Calculated properties

Within HSEsol, C1 Hf2 In1 (No. 160) is found to have a density of states within about 0.2 eV of the Fermi level of 0.179 states/eV per atom and a mean Fermi velocity of 7.738 10⁵ m/s.
MgScV2N (P4/mmm) was studied in PBEsol, where its density of states within about 0.2 eV of the Fermi level equals 0.817 states/eV per atom, its shear modulus (Hill average) equals 57.93 GPa, its Young's modulus (Hill average) equals 154.1 GPa, its elastic constant C11 equals 234.1 GPa, its elastic constant C12 equals 187.5 GPa and its elastic constant C13 equals 62.46 GPa.